Simulation summary

We ran r2SCAN with spin–orbit coupling on electrons as charge carriers in SnBaGe3O9 (space group P-6c2) and found that its Seebeck coefficient at 300 K and a carrier concentration of 1e+18 cm⁻³ is -374 μV K⁻¹, its Seebeck coefficient at 300 K and a carrier concentration of 1e+19 cm⁻³ is -187 μV K⁻¹ and its Seebeck coefficient at 300 K and a carrier concentration of 1e+20 cm⁻³ is -53 μV K⁻¹.
We ran r2SCAN with spin–orbit coupling on electrons as charge carriers in SrGe3S4 (space group Pm) (remark: The undoped crystal's own electrons and holes change the coefficient by 10 μV/K or more up to 10¹⁸ per cm³ at 900 K, and the second set's often at heavier doping and lower temperature too. Those values hang on the gap, and on giving electrons and holes the same relaxation time. r2SCAN usually makes a gap too narrow. HSE06 gives these bands a gap of 1.19 eV) and found that its Seebeck coefficient at 300 K and a carrier concentration of 1e+18 cm⁻³ is -421 μV K⁻¹, its Seebeck coefficient at 300 K and a carrier concentration of 1e+19 cm⁻³ is -228 μV K⁻¹ and its Seebeck coefficient at 300 K and a carrier concentration of 1e+20 cm⁻³ is -60 μV K⁻¹.
We ran r2SCAN with spin–orbit coupling on p-type carriers in Cd3SiO5 (tricadmium silicate) (space group P4/nmm) and found that its Seebeck coefficient at 300 K and a carrier concentration of 1e+18 cm⁻³ is 680 μV K⁻¹, its Seebeck coefficient at 300 K and a carrier concentration of 1e+19 cm⁻³ is 483 μV K⁻¹, its Seebeck coefficient at 300 K and a carrier concentration of 1e+20 cm⁻³ is 295 μV K⁻¹ and its Seebeck coefficient at 300 K and a carrier concentration of 1e+21 cm⁻³ is 144 μV K⁻¹.
We ran HSE06 with spin–orbit coupling on electrons as charge carriers in Ca4LaO(BO3)3 (lanthanum calcium oxyborate) (space group Cm) and found that its Seebeck coefficient at 300 K and a carrier concentration of 1e+18 cm⁻³ is -443 μV K⁻¹, its Seebeck coefficient at 300 K and a carrier concentration of 1e+19 cm⁻³ is -253 μV K⁻¹, its Seebeck coefficient at 300 K and a carrier concentration of 1e+20 cm⁻³ is -125 μV K⁻¹ and its Seebeck coefficient at 300 K and a carrier concentration of 1e+21 cm⁻³ is -33 μV K⁻¹.
We ran HSE06 with spin–orbit coupling on electrons as charge carriers in Sr(N3)2 (strontium azide) (space group Fddd) and found that its Seebeck coefficient at 300 K and a carrier concentration of 1e+18 cm⁻³ is -481 μV K⁻¹, its Seebeck coefficient at 300 K and a carrier concentration of 1e+19 cm⁻³ is -286 μV K⁻¹, its Seebeck coefficient at 300 K and a carrier concentration of 1e+20 cm⁻³ is -116 μV K⁻¹ and its Seebeck coefficient at 300 K and a carrier concentration of 1e+21 cm⁻³ is -31 μV K⁻¹.
We ran HSE06 with spin–orbit coupling on electrons as charge carriers in Cu2Bi2O2SeS (space group P4mm) and found that its Seebeck coefficient at 300 K and a carrier concentration of 1e+18 cm⁻³ is -343 μV K⁻¹, its Seebeck coefficient at 300 K and a carrier concentration of 1e+19 cm⁻³ is -166 μV K⁻¹ and its Seebeck coefficient at 300 K and a carrier concentration of 1e+20 cm⁻³ is -74 μV K⁻¹.
When electrons in AgAlO2 (space group Pna21) is calculated with HSE06 with spin–orbit coupling, the Seebeck coefficient at 300 K and a carrier concentration of 1e+18 cm⁻³ is -373 μV K⁻¹, the Seebeck coefficient at 300 K and a carrier concentration of 1e+19 cm⁻³ is -186 μV K⁻¹ and the Seebeck coefficient at 300 K and a carrier concentration of 1e+20 cm⁻³ is -55 μV K⁻¹.
When electrons as charge carriers in GaRbH2AsO4F3 (space group C2/c) is calculated with r2SCAN with spin–orbit coupling, the Seebeck coefficient at 300 K and a carrier concentration of 1e+18 cm⁻³ is -416 μV K⁻¹, the Seebeck coefficient at 300 K and a carrier concentration of 1e+19 cm⁻³ is -225 μV K⁻¹ and the Seebeck coefficient at 300 K and a carrier concentration of 1e+20 cm⁻³ is -75 μV K⁻¹.
We ran r2SCAN with spin–orbit coupling on p-type carriers in SeO2 (selenium dioxide) (space group P42/mbc) and found that its Seebeck coefficient at 300 K and a carrier concentration of 1e+18 cm⁻³ is 624 μV K⁻¹, its Seebeck coefficient at 300 K and a carrier concentration of 1e+19 cm⁻³ is 427 μV K⁻¹, its Seebeck coefficient at 300 K and a carrier concentration of 1e+20 cm⁻³ is 235 μV K⁻¹ and its Seebeck coefficient at 300 K and a carrier concentration of 1e+21 cm⁻³ is 81 μV K⁻¹.
We ran HSE06 with spin–orbit coupling on holes in HgZnS2 (space group Pmn21) and found that its Seebeck coefficient at 300 K and a carrier concentration of 1e+18 cm⁻³ is 535 μV K⁻¹, its Seebeck coefficient at 300 K and a carrier concentration of 1e+19 cm⁻³ is 337 μV K⁻¹, its Seebeck coefficient at 300 K and a carrier concentration of 1e+20 cm⁻³ is 144 μV K⁻¹ and its Seebeck coefficient at 300 K and a carrier concentration of 1e+21 cm⁻³ is 46 μV K⁻¹.
When p-type carriers in Ca3SeS2 (space group P-3m1) is calculated with r2SCAN with spin–orbit coupling, the Seebeck coefficient at 300 K and a carrier concentration of 1e+18 cm⁻³ is 456 μV K⁻¹, the Seebeck coefficient at 300 K and a carrier concentration of 1e+19 cm⁻³ is 265 μV K⁻¹, the Seebeck coefficient at 300 K and a carrier concentration of 1e+20 cm⁻³ is 121 μV K⁻¹ and the Seebeck coefficient at 300 K and a carrier concentration of 1e+21 cm⁻³ is 40 μV K⁻¹.
When electrons as charge carriers in ZnKAs (space group P63/mmc) is calculated with HSE06 with spin–orbit coupling, the Seebeck coefficient at 300 K and a carrier concentration of 1e+18 cm⁻³ is -233 μV K⁻¹, the Seebeck coefficient at 300 K and a carrier concentration of 1e+19 cm⁻³ is -82 μV K⁻¹ and the Seebeck coefficient at 300 K and a carrier concentration of 1e+20 cm⁻³ is -25 μV K⁻¹.
When electrons in CdC4N2H4Cl2 (space group C2/m) is calculated with r2SCAN with spin–orbit coupling, the Seebeck coefficient at 300 K and a carrier concentration of 1e+18 cm⁻³ is -575 μV K⁻¹, the Seebeck coefficient at 300 K and a carrier concentration of 1e+19 cm⁻³ is -378 μV K⁻¹, the Seebeck coefficient at 300 K and a carrier concentration of 1e+20 cm⁻³ is -190 μV K⁻¹ and the Seebeck coefficient at 300 K and a carrier concentration of 1e+21 cm⁻³ is -53 μV K⁻¹.
When electrons in Ba3MgNb2O9 (space group P-3m1) is calculated with r2SCAN with spin–orbit coupling, the Seebeck coefficient at 300 K and a carrier concentration of 1e+18 cm⁻³ is -519 μV K⁻¹, the Seebeck coefficient at 300 K and a carrier concentration of 1e+19 cm⁻³ is -328 μV K⁻¹, the Seebeck coefficient at 300 K and a carrier concentration of 1e+20 cm⁻³ is -184 μV K⁻¹ and the Seebeck coefficient at 300 K and a carrier concentration of 1e+21 cm⁻³ is -104 μV K⁻¹.
When electrons as charge carriers in YBiAs2O8 (space group I-4m2) is calculated with r2SCAN with spin–orbit coupling, the Seebeck coefficient at 300 K and a carrier concentration of 1e+18 cm⁻³ is -534 μV K⁻¹, the Seebeck coefficient at 300 K and a carrier concentration of 1e+19 cm⁻³ is -338 μV K⁻¹, the Seebeck coefficient at 300 K and a carrier concentration of 1e+20 cm⁻³ is -158 μV K⁻¹ and the Seebeck coefficient at 300 K and a carrier concentration of 1e+21 cm⁻³ is -38 μV K⁻¹.
We ran r2SCAN with spin–orbit coupling on electrons in CuInHfS4 (space group Imma) (remark: The undoped crystal's own electrons and holes change the coefficient by 10 μV/K or more up to 10¹⁸ per cm³ at 600 K and up to 10¹⁹ at 900 K, and the second set's often at heavier doping and lower temperature too. Those values hang on the gap, and on giving electrons and holes the same relaxation time. r2SCAN usually makes a gap too narrow. HSE06 gives these bands a gap of 1.29 eV) and found that its Seebeck coefficient at 300 K and a carrier concentration of 1e+18 cm⁻³ is -365 μV K⁻¹, its Seebeck coefficient at 300 K and a carrier concentration of 1e+19 cm⁻³ is -181 μV K⁻¹, its Seebeck coefficient at 300 K and a carrier concentration of 1e+20 cm⁻³ is -60 μV K⁻¹ and its Seebeck coefficient at 300 K and a carrier concentration of 1e+21 cm⁻³ is -28 μV K⁻¹.